Calculated properties

We ran r²SCAN+rVV10 on dicarbonyl(cyclopentadienyl)(ethyl)ruthenium adsorbed on a full inhibitor layer of (dimethylamino)trimethylsilane (bound by SiMe3(NMe2) + H* → SiC3H9* + C2H7N; 2.8 per nm²) on amorphous SiO2 with 4.1 OH per nm² (1.45 nm² cell) (remark: not checked against measurements; one patch of a glass that a learned potential made; the slab has a lower form) and found that its adsorption energy for molecular (undissociated) adsorption, negative if favourable is -0.60 eV.

We ran HSE06-D3(BJ)//r²SCAN+rVV10 on thiophene adsorbed on amorphous HfO2 with 6.7 OH per nm² (1.19 nm² cell) (remark: not checked against measurements; one patch of a glass that a learned potential made) and found that its adsorption energy for molecular (undissociated) adsorption, negative if favourable is -0.97 eV.

We ran optB88-vdW//r²SCAN+rVV10 on H2 adsorbed on a full inhibitor layer of aniline (bound by aniline → C6H6N* + ½ H2; 1.9 per nm²) on clean Ru(0001) (1.57 nm² supercell) (remark: r2SCAN+rVV10 missed its lab check on layers' densities and losses) and found that its adsorption energy for molecular (undissociated) adsorption, negative if favourable is -0.31 eV.

When tricarbonyl(trimethylenemethane)ruthenium adsorbed on a full inhibitor layer of aniline (bound by aniline + OH* → C6H6N* + H2O; 4.5 per nm²) on amorphous Al2O3 with 7.2 OH per nm² (1.11 nm² cell) is calculated with ωB97M-V//r²SCAN+rVV10 (remark: not checked against measurements; one patch of a glass that a learned potential made; the slab has a lower form), the adsorption energy for molecular (undissociated) adsorption, negative if favourable is -0.53 eV.

We ran ωB97M-V//r²SCAN+rVV10 on isopropoxodimethylaluminium adsorbed on amorphous Si3N4 with 4.3 NH2 and 4.3 NH per nm² (1.16 nm² cell) (remark: not checked against measurements; one patch of a glass that a learned potential made; the slab has a lower form) and found that its adsorption energy for molecular (undissociated) adsorption, negative if favourable is -2.00 eV.

When bis(ethylcyclopentadienyl)ruthenium adsorbed on a full inhibitor layer of 1,2,4-triazole (bound by triazole → C2H2N3* + ½ H2; 5.6 per nm²) on bare TiN(100) (1.78 nm² cell) is calculated with rev-vdW-DF2//r²SCAN+rVV10 (remark: not checked against measurements), the adsorption energy for molecular (undissociated) adsorption, negative if favourable is -0.94 eV.

We ran r²SCAN+rVV10 on tetrakis(dimethylamido)hafnium adsorbed on a full inhibitor layer of trimethylamine (bound by NMe3 → C3H8N* + ½ H2; 3.4 per nm²) on clean W(110) (1.48 nm² supercell) (remark: not checked against measurements) and found that its adsorption energy for molecular (undissociated) adsorption, negative if favourable is -0.75 eV.

We ran rev-vdW-DF2//r²SCAN+rVV10 on tetrakis(dimethylamido)hafnium adsorbed on a full inhibitor layer of iodoethane (bound by EtI → C2H5* + I*; 2.7 per nm²) on clean Cu(111) (1.48 nm² supercell) (remark: not checked against measurements) and found that its adsorption energy for molecular (undissociated) adsorption, negative if favourable is -0.63 eV.